Simulation summary

When the recoil ejection of AlF from the surface of AlN(10-10), with one F on each top Al and one H on each top N (kick along the outward normal to the group AlF as a whole, which has 3 Al-N bonds to the surface and whose Al lies 1.56 Å below the highest atom, 0.93 nm² cell at 0 K, one trajectory after a recoil of 14.74 eV) is calculated with r2SCAN molecular dynamics, the vertical displacement of AlF at 86.9 fs is 3.50 angstrom and the vertical displacement of AlF at 116.44 fs is 4.00 angstrom.